DFT results

DFT (r2SCAN) gives RbCsI2O6 (Pm) an electron effective mass of 0.59 electron masses.
vdW-DF2 predicts that YCuOTe (P4/nmm) has a lowest optical phonon at the zone centre (negative if imaginary) of 35.80 cm⁻¹.
EAM (force field) gives Ta2Mo (C2/m) a volume of 17.1 Å³ per atom.
PET-OMat-S (machine-learned potential) gives Ge1 Hg1 Rb2 Se4 (I$\bar{4}$2m) an elastic constant C44 of 4.61 GPa, a Poisson's ratio (Hill average) of 0.309, a longitudinal speed of sound in a polycrystal of 2.346 km/s, a transverse speed of sound in a polycrystal of 1.233 km/s and an elastic Debye temperature of 129.7 K.
PET-OMat-S (machine-learned potential) predicts that AgNiP (silver nickel phosphide) (I4/mmm) (remark: without LO-TO splitting) has a highest zone-center phonon of 312 cm⁻¹.
DFT (r2SCAN) gives intermetallic NiPd$_2$Zn (Fm$\bar{3}$m) a volume of 13.4 Å³ per atom.
hybrid DFT (HSE06) predicts that Ga2 In2 N3 Sb1 (Amm2) has a lowest optical phonon at the zone centre (negative if imaginary) of 62.47 cm⁻¹.
DFT (PBEsol) gives intermetallic Mo$_2$RuNi (P4/mmm) a volume of 13.5 Å³ per atom.
vdW-DF-cx gives intermetallic Sc$_2$IrCu (Fm$\bar{3}$m) (remark: doubtful: it includes the strain energy of another functional's geometry) a formation energy of -0.71 eV per atom.
DFT-LDA gives CuCdAlTe3 (Cm) a volume of 28.4 Å³ per atom.
hybrid DFT (HSE06) predicts that MgCd$_2$HgTe$_4$ (magnesium cadmium mercury telluride) (Pm) (pressurized to 4 GPa) has a volume of 32.1 Å³ per atom.
hybrid DFT (HSE06) gives Cd3 S1 Te4 Zn2 (Cm) (-3.6% (010) biaxial strain) a lowest optical phonon at the zone centre (negative if imaginary) of 32.31 cm⁻¹.
DFT-LDA predicts that Rh2PtIn (I4/mmm) has a volume of 14.9 Å³ per atom.
DFT (PBEsol) predicts that CaAuCd3 (I4mm) has a volume of 23.2 Å³ per atom.
DFT (PBEsol) gives Al4 Ba1 S4 Se4 Sr1 (C222) (pressurized to 2 GPa) a static dielectric constant of 8.7.
rVV10 gives tetragonal CHN (pressurized to 3 GPa) a theoretical smallest direct gap of 5.773 eV.